Crystal; Case; Functional; Remark; Result
pristine (0001) facet of β-phase Si3N4; "surface N atom (bonded to 2 Si, and to Al of the adsorbate; 0.2 Å below the adsorbate-free surface's top heavy atom) beside intact adsorbed AlEt3, coverage 0.67 per nm²"; PBEsol ΔSCF on r2SCAN+rVV10 geometries; "its lab check passed, but had no case like this; the surface is metastable, as it has a lower form; at best metastable, as a reacted form is lower"; "N 1s binding energy (referenced to the vacuum level of the adsorbate-free surface, calibrated to one measured line) 403.14 eV; binding energy offset of the nitrogen 1s photoemission peak from the substrate's own peak 0.33 eV"
bare monoclinic HfO2(-111); "N atom (bonded to 2 C and Ta, and to Hf of the surface; one of 2 alike) of intact adsorbed Ta(NMe2)5, coverage 0.76 per nm²"; HSE06 ΔSCF on r2SCAN+rVV10 geometries; "its lab check passed, but had no case like this; partly dissociated, with a bond stretched by over 18%"; N 1s binding energy (referenced to the vacuum level of the adsorbate-free surface, calibrated to one measured line) 402.91 eV